First-principles data

With DFT (r2SCAN), we obtain for trigonal Zr$_{24}$O$_7$N$_{20}$ (P-31m) a net magnetization of 0.00 μB per atom.
With r2SCAN+U, we obtain for triclinic BeTi$_{16}$V$_7$O$_{40}$ (P1) a net magnetization of 0.05 μB per atom.
With PBE0, we obtain for orthorhombic MoHgB (Imma) a net magnetization of 0.00 μB per atom.
Calculations on orthorhombic Zn$_3$Ga$_4$Al$_3$Ge$_3$N$_{13}$ (C222$_1$) with DFT (r2SCAN) yield a net magnetization of 0.00 μB per atom.
With r2SCAN+rVV10, we obtain for CdZnSi2As4 (I-4) a net magnetization of 0.00 μB per atom.
With DFT (r2SCAN), we obtain for triclinic EuAg$_{23}$MgAl$_7$F$_{48}$ (P1) (remark: the magnetic order is undecided) a net magnetization of 0.08 μB per atom.
Calculations on monoclinic Tl$_2$Ge$_7$S$_8$ (P2$_1$/c) with vdW-DF3-opt2 yield a net magnetization of 0.00 μB per atom.
Calculations on IrTa2O6 (P42/mnm) with DFT (r2SCAN) yield a net magnetization of 0.00 μB per atom.
Calculations on RuTaO4 (I41md) with DFT (r2SCAN) (remark: the magnetic order is undecided) yield a net magnetization of 0.17 μB per atom.
With DFT-PBEsol, we obtain for BaZn2(AsO4)2 (R-3) a net magnetization of 0.00 μB per atom.
Calculations on YBiO4 (Pbcm) with HSE06+D3 yield a net magnetization of 0.00 μB per atom.
With HSEsol, we obtain for orthorhombic Cd$_2$Zn$_4$(NH$_2$)$_3$F$_9$ (Pmn2$_1$) a net magnetization of 0.00 μB per atom.
With r2SCAN+U, we obtain for tetragonal Ce$_7$Ni$_2$O$_{16}$ (I4/mmm) a net magnetization of 0.00 μB per atom.
Calculations on Mn5Co3B32 (P2/m) with DFT (r2SCAN) (remark: the magnetic order is undecided) yield a net magnetization of 0.13 μB per atom.
With DFT (r2SCAN), we obtain for trigonal Re$_2$BC (P-3m1) a net magnetization of 0.00 μB per atom.
With r2SCAN+rVV10, we obtain for rhombohedral SrSiF (R-3m) a net magnetization of 0.00 μB per atom.